Compound  Space group  Theory  Result  measured
PaPd6Bi  P4/mmm  LDA  density 13.47 g/cm^3; formation energy with respect to competing phases 34 meV atom⁻¹; electronic density of states at the Fermi level N(EF) 0.66 per eV per atom  -
Mg25Sn2As14  P1  r²SCAN+rVV10  density 3.22 g/cm^3; formation energy with respect to competing phases 27 meV atom⁻¹; E_coh per atom 3.00 eV per atom  -
hexagonal Co-Ir compound Co3Ir4  P63/m  r²SCAN  density 17.32 g/cm^3; formation energy with respect to competing phases 43 meV atom⁻¹; E_coh per atom 6.02 eV per atom; electronic density of states at the Fermi level N(EF) 0.85 per eV per atom  -
KNdCuWO6  P21/m  HSE06  density 6.53 g/cm^3; formation energy with respect to competing phases 48 meV atom⁻¹  -
Ba8As3Te3  R3  r²SCAN  density 5.30 g/cm^3; formation energy with respect to competing phases 32 meV atom⁻¹; E_coh per atom 3.89 eV per atom; electronic density of states at the Fermi level N(EF) 0.68 per eV per atom  -
tetragonal ordered GeTe0.5S1.5  I-4  r²SCAN  density 3.76 g/cm^3; formation energy with respect to competing phases 35 meV atom⁻¹; E_coh per atom 3.43 eV per atom  -
ScHf3Pt4Sn4  P-43m  r²SCAN  density 11.86 g/cm^3; formation energy with respect to competing phases 2 meV atom⁻¹; E_coh per atom 6.00 eV per atom; electronic density of states at the Fermi level N(EF) 0.43 per eV per atom  -
Sc3TaC4  Pm-3m  r²SCAN  density 6.29 g/cm^3; formation energy with respect to competing phases 175 meV atom⁻¹; E_coh per atom 6.85 eV per atom; electronic density of states at the Fermi level N(EF) 0.40 per eV per atom  -
MgZn2S3  Cmc21  r²SCAN  density 3.37 g/cm^3; formation energy with respect to competing phases 17 meV atom⁻¹; E_coh per atom 3.45 eV per atom  -
orthorhombic Hf-Zr-Ag-Hg compound Hf2Zr4AgHg  Pmmm  r²SCAN+rVV10  density 10.17 g/cm^3; formation energy with respect to competing phases 74 meV atom⁻¹; E_coh per atom 5.24 eV per atom; electronic density of states at the Fermi level N(EF) 0.95 per eV per atom  -
cubic rubidium tantalum oxide RbTaO3  Pm-3m  r²SCAN  density 7.96 g/cm^3; E_coh per atom 6.28 eV per atom  -
monoclinic lithium thorium germanide Li2ThGe2  P21/m  r²SCAN  density 6.87 g/cm^3; formation energy with respect to competing phases -5 meV atom⁻¹; E_coh per atom 3.97 eV per atom; electronic density of states at the Fermi level N(EF) 0.09 per eV per atom  -
orthorhombic tantalum technetium boride Ta2TcB2  Pnnm  r²SCAN  density 13.48 g/cm^3; formation energy with respect to competing phases 39 meV atom⁻¹; E_coh per atom 7.64 eV per atom; electronic density of states at the Fermi level N(EF) 0.31 per eV per atom  -
triclinic TeSe3O  P1  r²SCAN+D4  density 4.84 g/cm^3; formation energy with respect to competing phases 109 meV atom⁻¹  -
inverse spinel NiAl2O4  Imma  r²SCAN+U  density 4.51 g/cm^3; formation energy with respect to competing phases 20 meV atom⁻¹  NiAl2O4 (Fd-3m): density 4.45 g/cm³ (293 K)
alpha-Ta  -  r²SCAN  density 16.65 g/cm^3; formation energy with respect to competing phases 9 meV atom⁻¹; E_coh per atom 7.96 eV per atom; electronic density of states at the Fermi level N(EF) 1.23 per eV per atom  density 16.68 g/cm³ (bcc), cohesive energy 185 kcal/mol (heat of atomization)
mullite-type Bi2Ga4O9  -  r²SCAN  density 7.14 g/cm^3; formation energy with respect to competing phases -21 meV atom⁻¹; E_coh per atom 4.61 eV per atom  -
monoclinic Ni27Cu5Ge31B2  Pm  r²SCAN  density 7.98 g/cm^3; formation energy with respect to competing phases 67 meV atom⁻¹; E_coh per atom 4.43 eV per atom; electronic density of states at the Fermi level N(EF) 0.36 per eV per atom  -
K4NiPtC4  P-3m1  r²SCAN+rVV10  density 3.38 g/cm^3; formation energy with respect to competing phases 51 meV atom⁻¹; E_coh per atom 4.59 eV per atom  -
rhombohedral LiCa3YMg3S8  R-3m  r²SCAN  density 2.79 g/cm^3; formation energy with respect to competing phases 25 meV atom⁻¹; E_coh per atom 4.60 eV per atom  -
monoclinic potassium silver vanadium oxide KAg2VO4  C2/c  r²SCAN+rVV10  density 4.97 g/cm^3; formation energy with respect to competing phases 36 meV atom⁻¹; E_coh per atom 4.57 eV per atom  -
tetragonal strontium bismuth oxide Sr9Bi4O3  I4mm  r²SCAN  density 5.72 g/cm^3; formation energy with respect to competing phases 35 meV atom⁻¹; E_coh per atom 3.94 eV per atom  -
triclinic Y5Ge4Se14  P-1  r²SCAN+rVV10  density 4.86 g/cm^3; formation energy with respect to competing phases 76 meV atom⁻¹; E_coh per atom 4.54 eV per atom; electronic density of states at the Fermi level N(EF) 0.54 per eV per atom  -
cubic Ni-Pt compound Ni7Pt  Fm-3m  r²SCAN  density 11.15 g/cm^3; formation energy with respect to competing phases 10 meV atom⁻¹; E_coh per atom 4.82 eV per atom; electronic density of states at the Fermi level N(EF) 1.11 per eV per atom  -
monoclinic BiGeTe3  C2/m  r²SCAN+rVV10  density 6.39 g/cm^3; formation energy with respect to competing phases -26 meV atom⁻¹; E_coh per atom 3.01 eV per atom  -
tetragonal PaV2Si2C  P4/mmm  PBEsol  density 7.93 g/cm^3; formation energy with respect to competing phases -65 meV atom⁻¹; electronic density of states at the Fermi level N(EF) 0.63 per eV per atom  -
monoclinic gallium molybdenum oxide GaMoO3  C2/c  r²SCAN+U  density 5.46 g/cm^3; formation energy with respect to competing phases 92 meV atom⁻¹  -
SnS2  P-31c  r²SCAN+rVV10  density 4.15 g/cm^3; formation energy with respect to competing phases 14 meV atom⁻¹; E_coh per atom 3.71 eV per atom  SnS2 (P-3m1): cohesive energy 3.49 eV per atom (heats of formation); SnS2 (hexagonal, P-3m1): density 4.5 g/cm³
trigonal yttrium zirconium nitride YZr2N3  P-3m1  r²SCAN  density 6.79 g/cm^3; formation energy with respect to competing phases 9 meV atom⁻¹; E_coh per atom 6.94 eV per atom; electronic density of states at the Fermi level N(EF) 0.26 per eV per atom  -
rhombohedral Cs2Zr3Nb6Sn4C6  R-3  r²SCAN  density 6.20 g/cm^3; formation energy with respect to competing phases 113 meV atom⁻¹; E_coh per atom 6.07 eV per atom; electronic density of states at the Fermi level N(EF) 0.53 per eV per atom  -
monoclinic Ca3V12SbO32  Cm  HSE06  density 3.46 g/cm^3; formation energy with respect to competing phases 35 meV atom⁻¹  -
3R-NbSe2  -  r²SCAN+rVV10  density 6.17 g/cm^3; formation energy with respect to competing phases -47 meV atom⁻¹; E_coh per atom 5.07 eV per atom; electronic density of states at the Fermi level N(EF) 0.36 per eV per atom  NbSe2 (P63/mmc): density 6.25 g/cm³